DFT results

1. FeRhAl2 (P4/mmm): DFT (r2SCAN) mean atomic volume 12.8 Å3/atom
2. Ta2Zn4N (P63/mmc): DFT (r2SCAN) crystal density 10.72 g/cm³, decomposition energy (negative if stable) 130 meV/atom, crystal binding energy relative to isolated atoms 4.14 eV atom⁻¹, electronic DOS g(EF) 0.21 per eV per atom
3. Sr2Ga3Si4 (Ibam): DFT (r2SCAN) crystal density 4.20 g/cm³, decomposition energy (negative if stable) 101 meV/atom, crystal binding energy relative to isolated atoms 3.72 eV atom⁻¹, electronic DOS g(EF) 0.22 per eV per atom
4. Ba2Ta4Se3S5 (Pm): HSE06 with spin-orbit coupling calculated band gap 0.26 eV
5. Cu2Co3O5 (Pc): r²SCAN+U spin rotation per unit length along the spiral propagation direction 447 ° per nm, deviation from collinearity of the nearest mutually rotated spins in the spin spiral 58 degrees
6. BaMnTaO5 (P4/mmm): r²SCAN+U mean atomic volume 16.3 Å3/atom
7. Cs4SnTe4 (P-43m): hybrid DFT (HSE06) calculated direct gap Eg^dir 2.21 eV
8. lanthanum disilicate (Pnma): hybrid DFT (HSE06) calculated band gap 6.80 eV
9. Al2O2(CO3) (P21/c): r²SCAN+rVV10 calculated band gap 5.52 eV
10. VSiF7 (P-1): r²SCAN+U+rVV10 crystal density 2.87 g/cm³, decomposition energy (negative if stable) 36 meV/atom
11. Zn4MnO5 (R3m): r²SCAN+U decomposition energy (negative if stable) 16 meV/atom
12. CdGaAlSnP4 (I-4): hybrid DFT (HSE06) calculated direct gap Eg^dir 1.83 eV
13. Mg5VO6 (R-3m): hybrid DFT (HSE06) calculated band gap 3.07 eV
14. Cu5NbO4 (P21/c): DFT (r2SCAN) E_form -1.18 eV atom⁻¹
15. InAlBi2 (P3): r²SCAN+rVV10 E_form 0.02 eV atom⁻¹
16. BiRuTaO7 (P21/c): r²SCAN+rVV10 crystal density 7.95 g/cm³, crystal binding energy relative to isolated atoms 5.54 eV atom⁻¹
17. wolframite-type scandium niobate (P2/c): DFT (r2SCAN) crystal density 4.80 g/cm³, decomposition energy (negative if stable) -54 meV/atom, crystal binding energy relative to isolated atoms 7.00 eV atom⁻¹
18. Fe2CrVO6 (R3): r²SCAN+U net spin moment 0.50 Bohr magnetons per atom
19. ZrVZn (P4mm): DFT (r2SCAN) E_form -0.18 eV atom⁻¹
20. BaGeO2 (Cmcm): hybrid DFT (HSE06) calculated direct gap Eg^dir 1.42 eV, crystal density 5.00 g/cm³
21. B-tantalum pentoxide: hybrid DFT (HSE06) calculated band gap 4.77 eV; vs experiment: Ta2O5 (phase not stated): band gap 4.2 eV (300 K)
22. Ti6Fe7Zn5 (P-3m1): DFT (r2SCAN) modulus of rigidity (G) 77 GPa, Young's modulus of elasticity 193 GPa
23. CoFeInO4 (R3m): r²SCAN+U crystal density 5.85 g/cm³, decomposition energy (negative if stable) 16 meV/atom
24. Pb2PoS (P-3m1): DFT (r2SCAN) crystal density 8.50 g/cm³, decomposition energy (negative if stable) 95 meV/atom, crystal binding energy relative to isolated atoms 3.11 eV atom⁻¹, electronic DOS g(EF) 0.00 per eV per atom